Simulation summary

formula & symmetry & case & functional & remark & formation energy [eV] \\
\hline
FeMnAl2 & P4/mmm & neutral Fe-on-Mn antisite, 32-atom cell, from the pure elements & PET-OMat-S (machine-learned potential) & - & -0.01 \\
Mg$_{2}$SeI$_{2}$ & - & neutral missing Se atom (v$_{Se}$) in a sheet, relative to the pure elements, supercell of 35 atoms & MS2 & doubtful: it includes the strain energy of another functional's geometry & 4.31 \\
Au$_{6}$BaSi$_{8}$ & R$\bar{3}$, no. 148 & neutral interstitial Si (Si$_{i}$), relative to the pure elements, supercell of 30 atoms & DFT (PBEsol) & - & 1.44 \\
Y4Rh3Au & P4/mmm & neutral Y vacancy (14-fold site), 32-atom cell, from the pure elements & HSE06 hybrid DFT & doubtful: it includes the strain energy of another functional's geometry & 3.21 \\
Mo$_{6}$CaTe$_{6}$ & P$\bar{6}$, no. 174 & neutral missing Te atom (v$_{Te}$) (site 2 of 2), relative to the pure elements, supercell of 26 atoms & vdW-DF3-opt1 & - & 2.62 \\
Ga5Al2As5Sb2 & P1 & neutral Al-on-As antisite (site 3 of 5), 28-atom cell, from the pure elements & PET-MAD-S 1.6 (machine-learned potential) & - & 3.02 \\
PtAu & P4/nmm & neutral Au-on-Pt antisite, 36-atom cell, Au-rich & SevenNet-l3i5 (machine-learned potential) & - & 0.16 \\
Cd3ZnSe4 & Amm2 & neutral Se vacancy (next to 2 Cd and 2 Zn), 32-atom cell, from the pure elements & optB86b-vdW & doubtful: it includes the strain energy of another functional's geometry & 2.76 \\
Tl$_{9}$Pd$_{13}$ & P$\bar{3}$m1, no. 164 & neutral missing Pd atom (v$_{Pd}$) (site 4 of 4), supercell of 44 atoms, under thallium-rich conditions & DFT-LDA & doubtful: it includes the strain energy of another functional's geometry & 0.34 \\
Ag$_{15}$Pt & P$\bar{6}$m2, no. 187 & neutral C in an interstitial position (C$_{i}$), supercell of 32 atoms, under platinum-rich conditions & HSE06 hybrid DFT & doubtful: it includes the strain energy of another functional's geometry & 3.83 \\
ZnAg$_{14}$Au & Amm2, no. 38 & neutral H in an interstitial position (H$_{i}$), relative to the pure elements, supercell of 32 atoms & DFT-LDA & doubtful: it includes the strain energy of another functional's geometry & 0.10 \\
BaPtPd2 & C2/m & neutral Pd vacancy, 36-atom cell, from the pure elements & HSE06 hybrid DFT & doubtful: it includes the strain energy of another functional's geometry & 1.61 \\
ordered In$_{0.125}$Ga$_{0.875}$Te$_{0.25}$Se$_{0.75}$ & P1, no. 1 & neutral missing Se atom (v$_{Se}$) (site 5 of 6), relative to the pure elements, supercell of 32 atoms & PBEsol+D3(BJ) & doubtful: it includes the strain energy of another functional's geometry & 3.21 \\
ordered TiCoNiGa$_{0.5}$Al$_{0.5}$ & P$\bar{4}$m2, no. 115 & neutral Co-on-Ga antisite (Co$_{Ga}$), relative to the pure elements, supercell of 32 atoms & DFT (PBEsol) & - & 1.54 \\
Zn$_{5}$Mg$_{2}$Te$_{7}$ & Imm2, no. 44 & neutral missing Te atom (v$_{Te}$) (site 4 of 4), relative to the pure elements, supercell of 28 atoms & r²SCAN+rVV10 & doubtful: it includes the strain energy of another functional's geometry & 3.61 \\
Co$_{5}$Fe$_{11}$ & P4/mmm, no. 123 & neutral missing Fe atom (v$_{Fe}$) (site 1 of 4), supercell of 32 atoms, under iron-rich conditions & DFT (PBEsol) & - & 1.92 \\
ordered Mg$_{0.5}$Zn$_{1.5}$SiO$_{4}$ & C2, no. 5 & neutral missing Zn atom (v$_{Zn}$) (site 1 of 2), relative to the pure elements, supercell of 28 atoms & r2SCAN meta-GGA & - & 7.11 \\
Al$_{2}$BaSe$_{2}$Te$_{2}$ & Cccm, no. 66 & neutral missing Al atom (v$_{Al}$), relative to the pure elements, supercell of 28 atoms & SevenNet-l3i5 (machine-learned potential) & - & 2.88 \\
Mg3RhZn8 & Cm & neutral Zn vacancy (site 1 of 4), 36-atom cell, from the pure elements & DFT (PBEsol) & - & 0.35 \\
Pd$_{6}$Ba$_{2}$SiAs & R$\bar{3}$m, no. 166 & neutral missing Ba atom (v$_{Ba}$), relative to the pure elements, supercell of 30 atoms & HSE06 hybrid DFT & doubtful: it includes the strain energy of another functional's geometry & 3.37 \\
Ba7Al4Ge9 & Fmm2 & neutral Ba vacancy (13-fold site), 40-atom cell, from the pure elements & HSE06 hybrid DFT & doubtful: it includes the strain energy of another functional's geometry & 2.43 \\
KEuSiS4 & P21/m & neutral Si vacancy, 28-atom cell, from the pure elements & PET-OMat-S (machine-learned potential) & - & 3.36 \\
AgAu$_{4}$La$_{2}$Ge$_{3}$ & P$\bar{4}$m2, no. 115 & neutral Ge-on-Au antisite (Ge$_{Au}$) (site 2 of 3), relative to the pure elements, supercell of 30 atoms & PET-OMat-S (machine-learned potential) & - & 0.75 \\
Al$_{2}$Ga$_{2}$In$_{3}$Sb$_{7}$ & Cm, no. 8 & neutral missing Sb atom (v$_{Sb}$) (site 5 of 7), relative to the pure elements, supercell of 42 atoms & PBEsol+D3(BJ) & doubtful: it includes the strain energy of another functional's geometry & 2.42 \\